DFT results

Task: estimate the r2SCAN result for cubic In<sub>4</sub>Cu (Im-3m, cubic).
Answer: ΔE<sub>f</sub> 0.03 eV/atom

Q: What does r2SCAN+rVV10 give for orthorhombic Cs<sub>2</sub>SiI<sub>4</sub> (Fmm2, orthorhombic)?
A: The atomic volume is 45.3 Å3/atom.

Task: estimate the PBEsol result for Cu3In2Ga (P6/mmm).
Answer: ΔE<sub>f</sub> -0.04 eV/atom

Q: What does HSE06 give for orthorhombic La<sub>2</sub>BaO<sub>4</sub> (Pnma, orthorhombic)?
A: The electronic contribution to the dielectric constant is 3.96, the wavenumber of the softest optical phonon is 38 cm^-1 and the maximum vibrational wavenumber is 558 cm^-1.

Task: estimate the r2SCAN+rVV10 result for tetragonal Sr<sub>4</sub>H<sub>4</sub>I<sub>3</sub>Br (P4mm, tetragonal).
Answer: crystal density 4.56 g cm⁻³, energy above the convex hull of competing phases 4 meV atom⁻¹ and atomisation energy per atom 3.36 eV/atom

Task: estimate the r2SCAN result for cubic RuMn (Pm-3m, cubic).
Answer: calculated VBM–CBM gap 0.00 eV

Q: What does r2SCAN give for cubic Zn<sub>3</sub>Pt<sub>4</sub>Ge<sub>3</sub>Si<sub>2</sub> (P-43m, cubic)?
A: The calculated VBM–CBM gap is 0.00 eV.

Task: estimate the Boltzmann equation in PET-MAD, on a structure that the potential relaxed and DFT didn't result for Sr4CdSe5 (I4) (temperature: 300).
Answer: relative coherence contribution to the lattice thermal conductivity at 300 K (BTE, machine-learned potential) 19 %, Γ<sub>4ph</sub>/Γ<sub>total</sub> of heat-carrying modes (300 K, BTE, ML potential) 15 % and phonon mean free path at which the normalized cumulative κ<sub>L</sub> reaches 0.5 (BTE with an MLFF, T = 300 K) 9.5 nm

Task: estimate the r2SCAN result for tetragonal AlScGeH (P4/nmm, tetragonal).
Answer: crystal density 4.33 g cm⁻³, energy above the convex hull of competing phases 133 meV atom⁻¹, atomisation energy per atom 3.85 eV/atom and total DOS at the Fermi energy 0.45 per eV per atom

Task: estimate the r2SCAN result for ThAl (Cmcm) (remark: the magnetic order is undecided).
Answer: net magnetization 0.23 Bohr magnetons per atom

Task: estimate the r2SCAN result for orthorhombic HfPtO<sub>4</sub> (Cmmm, orthorhombic).
Answer: crystal density 10.30 g cm⁻³ and atomisation energy per atom 6.06 eV/atom

Q: What does r2SCAN give for cubic SnPd<sub>2</sub>Lu (Fm-3m, cubic)?
A: The net magnetization is 0.00 Bohr magnetons per atom.